Computed values

Calculations on the ZrSSe/SnSe2 heterobilayer (ZrSSe on top, S-Zr-Se from the bottom) with the top layer slid 5/12 of the long cell diagonal from AbC CbA stacking (commensurate cell strained to a common lattice, A/B/C lettering from the lowest plane up, upper case for anions, AbC AcB at a shift of 1/3) with r2SCAN+rVV10 (remark: not checked against measurements) yield an energy relative to AbC AcB stacking of 5.51 meV per unit cell, an interlayer spacing between the facing atomic planes of 3.199 Å and an electrostatic potential step (vacuum above minus below) of -110.5 mV.
Calculations on a bilayer of PtSSe (S-Pt-Se from the bottom) on SnS2 in AbC BaC stacking (stacking order: bottom → top, anions: uppercase, in-plane lattices: strained to match) with rev-vdW-DF2 (remark: not checked against measurements; sensitive to the choice of valence shells) yield an energy relative to AbC AcB stacking of -5.61 meV per unit cell and an interlayer spacing between the facing atomic planes of 2.801 Å.
With DFT (LDA), we obtain for a bilayer of SnSSe (S-Sn-Se from the bottom) on SnSe2 in AbC CbA stacking (sites lettered from the bottom, anions in capitals, strained to a common lattice) (remark: not checked against measurements) an energy relative to AbC AcB stacking of 97.38 meV per unit cell, an interlayer spacing between the facing atomic planes of 3.696 Å and an electrostatic potential step (vacuum above minus below) of 315.4 mV.